Computed values

A surface Ru atom (bonded to 9 Ru, and to Co of the adsorbate; level with the adsorbate-free surface's top heavy atom) beside reacted CoCp(CO)2 (split into C6H5CoO (on Ru) and CO (on Ru)) on pristine Ru(0001) (areal coverage of 0.99 per square nanometer) was studied in RPBE ΔSCF on r²SCAN+rVV10 geometries (remark: its lab check passed, but had no case like this; other products may be lower), where its Ru 3d5/2 core-electron binding energy (CEBE) from EF on a scale anchored to one measured line equals 279.77 eV and its Ru 3d5/2 core-level shift with respect to the substrate line equals -0.23 eV.